DFT results

Formula; Symmetry; System; Theory; Remark; Volume [Å³/atom]
LaAlSn; P-6m2; -; HSE06 hybrid DFT; -; 26
TlGaAlP3; P3m1; -; vdW-DF-cx; -; 23
Ga4BAs5; I-4m2; +2% uniaxial strain along [100]; GFN1-xTB (tight binding); -; 22
Pb2TiSe2S2; Fmm2; -; HSE06 hybrid DFT; -; 31
ScRh3B2; P6/mmm; -; SOGGA; -; 12
Li2TeI6; P-31m; -; rVV10; -; 35
Hf2NbAg; P4/mmm; -; r2SCAN meta-GGA; -; 20
TaRuAl; Cmcm; -; HSE06 hybrid DFT; -; 16
stannite Cu2CdSnS4; I-42m; [100] axis strained uniaxially by +1.2%; HSE06 hybrid DFT; -; 22
NiPTe; P3m1; -; BEEF-vdW; -; 19
Ba3CaTe4; Cmmm; -; DFT-LDA; -; 38
Zr3Mg2; R-3m; -; vdW-DF-C09; -; 22
Sn2Cd2SSe3; R3m; -; HSE06 hybrid DFT; -; 24
Al4NAs3; Amm2; +3% biaxial strain in the (010) plane; GFN1-xTB (tight binding); doubtful: it relaxed to a cell whose proportions differ from the given one's by over 8%; 19
ScTi2Al4; I4/mmm; -; PET-OMAD-S (machine-learned potential); -; 17
In2Ga2N3Sb; R3m; under 8 GPa; SOGGA11; -; 16